Q: What does vdW-DF2 give for CF<sub>3</sub>CH<sub>2</sub>OH adsorbed on the clean Cu(111) surface (coverage 1.14 per nm², intact) (remark: the same calculation in r2SCAN+rVV10 missed its lab check)?
A: The adsorption energy E<sub>ads</sub> (negative = exothermic) is -0.31 eV.

Task: estimate the PBE0-D3(BJ)//ωB97X-D3(BJ) result for the gas-phase ion-pair formation e⁻ + EtSH → CH2CH2SH⁺ (rearranged) + H⁻ + e⁻ (parent molecule: ethanethiol) (remark: not checked against measurements).
Answer: thermodynamic threshold (T = 0 K) 10.22 eV

Task: estimate the r2SCAN on r2SCAN+rVV10 geometries result for an F atom (bonded to Si of the surface; one of 2 alike) of reacted ClF3 (split into ClFO (with O from the slab, with no bond to the surface) and 2 × F (on Si)) on dehydrated amorphous SiO<sub>2</sub> surface exposing strained silicon atoms and bearing 1.4 free OH groups per square nanometer (coverage 0.69 per nm²) (remark: one small patch, and a learned potential made the glass; the surface is metastable, as it has a lower form; other products may be lower).
Answer: atoms-in-molecules (AIM) charge on F in the ground state -0.84 e, Bader charge of F with the core hole (hole charge included) 0.00 e, extra electrons in the adsorbate's Bader volumes with the core hole relative to the ground state (overestimate of charge transfer) 0.13 and peak-to-peak variation of the initial-state fluorine 1s shift among like atoms 0.06 eV

Q: What does r2SCAN give for a substitutional yttrium dopant in diamond-cubic germanium [Fd-3m, No. 227] (at the measured lattice, charge -1) (remark: such values missed their lab check; one k-point can split like atoms by about 0.3 eV)?
A: The initial-state Ge 2p core-level shift (CLS, binding-energy scale) from pristine bulk for one atom in the shell 4.7 Å from the defect center, higher in value of the shell's 2 site classes is -0.08 eV.

Q: What does DLPNO-CCSD(T)/CBS//B3LYP-D4 plus ωB97M-V/SMD solvation give for the Si–H bond-breaking reaction of the model silicon cluster SiH(SiH<sub>3</sub>)<sub>2</sub>-H with HF<sub>2</sub>⁻ in water (4 further explicit waters, etchant at 1 mol/L, associative path) (remark: this method missed its lab check; the change with temperature is unreliable)?
A: The common logarithm of the transition-state theory (TST) rate per bond per second in 1 molar etchant at 80 °C is -2.2.

Task: estimate the ωB97X-D3(BJ) result for gaseous WS2⁻ (quartet, anion of: tungsten disulfide).
Answer: harmonic frequency ω_1 (of 3 modes, lowest first) 93 cm⁻¹, harmonic frequency ω_2 (of 3 modes, lowest first) 499 cm⁻¹ and harmonic frequency ω_3 (of 3 modes, lowest first) 508 cm⁻¹

Q: What does PBEsol give for the C adatom on the (0001) surface of hexagonal Ru (ruthenium metal) [P6<sub>3</sub>/mmc, No. 194] (unreconstructed, with the B step (close-packed, with a triangular microfacet), on the vicinal (01-19) surface with terraces 10.5 Å wide on average, between A and B steps in turn, one C per 8.1 Å of step) (remark: not checked against measurements)?
A: The terrace-to-step segregation energy (lowest-energy site on each, positive for enrichment at steps) is -0.18 eV, the change in step formation energy per unit length when C moves from a terrace site to a step site is 22 meV/Å, the log₁₀(θ<sub>step</sub>/θ<sub>terrace</sub>) for the most favorable step and terrace sites in the dilute Boltzmann limit at 25 °C is -3.0, the log₁₀(θ<sub>step</sub>/θ<sub>terrace</sub>) for the most favorable step and terrace sites in the dilute Boltzmann limit at 200 °C is -1.9 and the log₁₀(θ<sub>step</sub>/θ<sub>terrace</sub>) for the most favorable step and terrace sites in the dilute Boltzmann limit at 400 °C is -1.3.

Task: estimate the DD-RSH-CAM result for a carbon interstitial in γ-indium monoselenide.
Answer: d<sub>min</sub>(C–Se), q = +1 1.74 Å and d<sub>min</sub>(C–Se), q = 0 1.97 Å

Task: estimate the B2GP-PLYP-D3(BJ)//ωB97X-D3(BJ) result for gaseous Zn(OSiMe3)2 (name: bis(trimethylsiloxo)zinc) (remark: not checked against measurements).
Answer: ionization energy without geometry relaxation 9.94 eV, adiabatic IP 8.94 eV, adiabatic EA 0.71 eV and VDE (anion) 2.27 eV

Task: estimate the r2SCAN with semicore states result for an O atom (bonded to 1 In and 3 Zn at 2.01 to 2.23 Å) in amorphous In-Ga-Zn oxide (In:Ga:Zn = 1:3:6) (defect-free, quenched sample 2) (remark: such values missed their lab check; a learned potential made the glass).
Answer: oxygen-17 quadrupolar coupling C_Q -2.61 MHz

Task: estimate the r2SCAN-D4//ωB97X-D3(BJ) result for gaseous SbI2 (name: antimony diiodide) (remark: not checked against measurements).
Answer: ionization energy without geometry relaxation 7.71 eV and adiabatic IP 7.78 eV

Q: What does ωB97M-V//ωB97X-D3(BJ) give for the electron-impact fragmentation of RhF<sub>2</sub>Cl gas into the cation RhF<sub>2</sub>⁺ and the atomic anion Cl⁻ (remark: not checked against measurements)?
A: The thermodynamic threshold (T = 0 K) is 9.05 eV.

Task: estimate the optB88-vdW//rev-vdW-DF2 result for ring-C6 adsorbed on Si-terminated TaSi2(10-12) (ring-C6: a ring of bare carbon atoms) (remark: the same calculation in rev-vdW-DF2 missed its lab check; the surface itself rearranges).
Answer: formation energy relative to CH<sub>4</sub>(g) and H<sub>2</sub>(g) 9.84 eV

Task: estimate the harmonic transition-state theory on r2SCAN+rVV10//rev-vdW-DF2 result for the decomposition of chemisorbed or physisorbed SiH<sub>2</sub>Cl<sub>2</sub> to surface-bound SiHCl<sub>2</sub> and H on Co/Si-terminated CoSi(100) (remark: the same calculation in rev-vdW-DF2 missed its lab check on barriers; it probably has a faster way to split; the slab's lower magnetic state isn't used).
Answer: log10(k<sub>f</sub>/s⁻¹) at 200 °C 10.2, log10(k<sub>f</sub>/s⁻¹) at 300 °C 10.8, log10(k<sub>f</sub>/s⁻¹) at 400 °C 11.2, common logarithm of the rate constant of the back reaction in s⁻¹ per site, at 300 °C and unit coverages 9.2 and log10 of the reactive uptake coefficient per gas-surface collision at T = 300 °C 0.0

Task: estimate the r2SCAN+rVV10 result for a C atom (bonded to H, 2 C and Pt; one of 3 alike) of intact adsorbed Pt(MeCp)Me3 on Ir(111) slab with a p(2×2) array of O adatoms in threefold fcc positions (¼ monolayer) (coverage 0.98 per nm²).
Answer: r(C-H) 1.08 Å, smallest bonded C–C distance 1.39 Å, largest bond length d(C–C) 1.45 Å, r(C-Pt) 2.36 Å and height above the topmost non-hydrogen atom of the adsorbate-free surface 2.4 Å

Task: estimate the RPBE ΔSCF on r2SCAN+rVV10 geometries result for a Co atom (in C4CoO4; bonded to 4 C, and to Si of the surface; Co-C 1.75 to 2.02 Å, Co-surface Si 2.28 Å) of reacted Co2(CO)8 (split into 2 × C4CoO4 (on Co and Si)) on bare CoSi2(111), ending in a Si-Co-Si trilayer (coverage 0.91 per nm²) (remark: not checked against measurements; other products may be lower; less sure for a transition metal in a compound).
Answer: Co 2p3/2 binding energy shift with respect to Co bound to 5 C and another Co in gaseous Co<sub>2</sub>(CO)<sub>8</sub> (adsorbate-free surface's work function added) -2.37 eV

Task: estimate the rev-vdW-DF2//r2SCAN+rVV10 result for the removal of one surface atom as ZnBr2(g) on originally adsorbate-free amorphous InGaZnO<sub>4</sub> following oxygen-to-bromine exchange (0.9 O removed per nm², 2 Br added per O removed) (1.16 nm² cell) (remark: not checked against measurements; an upper bound; one patch of a glass that a learned potential made).
Answer: removal energy at the easiest site found, with any ligands taken from the surface 3.80 eV

Task: estimate the r2SCAN+rVV10 result for a ruthenium-for-tungsten substitution in tungstenite (tungsten disulphide) [P6<sub>3</sub>/mmc, No. 194] (remark: the spin is unsure).
Answer: number of unpaired spins in charge state +1 1, number of unpaired spins in charge state 0 0.0 and local magnetic moment on the Ru atom in charge state +1, within its PAW sphere 0.30 Bohr magnetons

Q: What does r2SCAN give for an O atom (bonded to 4 In; 2.70 Å from the defect) at an O vacancy holding one H (charge +1; as H on metal; the missing O was bonded to 3 In and 1 Zn; nearest metals In at 1.9 Å, In at 2.5 Å, Zn at 2.6 Å, In at 2.7 Å and In at 3.3 Å) in amorphous multicomponent oxide with In, Ga and Zn cations in a mole ratio of 2:1:1 (remark: not checked against measurements; a learned potential made the glass; includes a lasting rearrangement of the glass; without the cell's charged background, about 0.2 eV higher per unit of positive charge; with the core hole its sign may differ)?
A: The ΔE<sub>B</sub>(O 1s, initial state) with respect to the pristine-film O average is 0.31 eV and the initial-state O 1s core-level binding energy shift relative to the same atom in the defect-free structure is -0.02 eV.

Q: What does ωB97M-V/SMD//B3LYP-D4 with no outer waters give for the monoanion [NiF<sub>3</sub>(H<sub>2</sub>O)<sub>3</sub>]⁻ in water solution (octahedral, triplet)?
A: The highest occupied orbital eigenvalue ε<sub>H</sub> is -10.013 eV, the LUMO energy (may be a diffuse state) is 0.795 eV, the ΔG<sub>solv</sub> (implicit solvent) is -374.1 kJ/mol and the electric dipole moment with respect to the center of mass is 11.50 D.

Q: What does HSE06 on r2SCAN geometries give for slip by [001] on (110) in TiO2 [P42/mnm] (between atomic planes 0.71 Å apart) (remark: not checked against measurements)?
A: The unstable stacking energy, atoms relaxed laterally as well as along the fault normal is 1116 mJ/m².

Q: What does HSE06-D3(BJ)//r2SCAN+rVV10 give for the reaction OH* + benzotriazole → C6H4N3* + H2O on amorphous HfO2 with 6.7 OH per nm² (1.19 nm² cell) (remark: not checked against measurements; one patch of a glass that a learned potential made)?
A: The ΔE, separated reactants → separated products, annealed surface is -0.28 eV.

Q: What does PBEsol give for randomly placed interstitial H atoms in Ti [P63/mmc] (12.0 per 100 lattice sites)?
A: The ρ is 4.71 g/cm³ and the volume dilatation referred to a perfect lattice of as many sites (uncertain by no less than 0.5 percentage points) is 1.1 %.

Task: estimate the r2SCAN + spin-orbit coupling + Boltzmann transport with a constant mean free path result for LaIr2 [Fd-3m] (r2SCAN structure) (remark: the same calculation in r2SCAN missed its lab check).
Answer: apparent carrier concentration from the magnitude of the mean Hall coefficient at 295 K 2.00 ×10²² cm⁻³ and Hall mobility per nanometre of carrier mean free path (T = 295 K) 1.10 cm2/V·s